ScHfAu4(010) surface in C2/m, t_film = 3.5 Å / HSE12s (remark: doubtful: it includes the strain energy of another functional's geometry) / surface energy 1.67 J/m^2
ZnInNO in Pca21, (100) surface, 8.8 Å film / SOGGA (remark: doubtful: it includes the strain energy of another functional's geometry) / surface energy 1.15 J/m^2
SnSeTe(110) surface in C2/m, t_film = 3.8 Å / DFT-PBEsol / surface energy 0.15 J/m^2
In2B2PAs3(010) surface in Cm, t_film = 3.7 Å / PET-OMat-S (machine-learned potential) / surface energy 0.20 J/m^2
SrIr2In2(100) surface in I4/mmm, t_film = 6.7 Å / DFT-HSE06 (remark: doubtful: it includes the strain energy of another functional's geometry) / surface energy 1.07 J/m^2
In5GaAs2Sb4(100) surface in C2, t_film = 20.1 Å / BEEF-vdW (remark: doubtful: it includes the strain energy of another functional's geometry) / surface energy 0.39 J/m^2
ScBiS3 in P21/m, (100) surface, 12.2 Å film / DFT-PBEsol / surface energy 0.55 J/m^2
BaCu2Al(10-10) surface in R-3m, t_film = 12.3 Å / DFT-PBEsol / surface energy 1.13 J/m^2
TaWN in P4/nmm, (100) surface, 6.1 Å film / DFT-r2SCAN / surface energy 3.61 J/m^2
Ca2MgS3(001) surface in Immm, t_film = 11.6 Å / DFT-PBEsol / surface energy 0.95 J/m^2
Ag2Te2Se in C2/m, (010) surface, 8.2 Å film / DFT-PBEsol / surface energy 0.42 J/m^2
WCuAl(0001) surface in P3112, t_film = 6.4 Å / DFT-HSE06 (remark: doubtful: it includes the strain energy of another functional's geometry) / surface energy 1.78 J/m^2
Sc5BiSe4(010) surface in Immm, t_film = 8.3 Å / DFT-r2SCAN / surface energy 0.41 J/m^2
PbSnSTe in P21/m, (110) surface, 11.0 Å film / PET-OMAD-S (machine-learned potential) / surface energy 0.28 J/m^2
Cu8P(100) surface in I4/mmm, t_film = 11.3 Å / vdW-DF2 (remark: doubtful: it includes the strain energy of another functional's geometry) / surface energy 1.07 J/m^2
ScPdAg in I4mm, (110) surface, 9.7 Å film / DFT-HSE06 (remark: doubtful: it includes the strain energy of another functional's geometry) / surface energy 1.13 J/m^2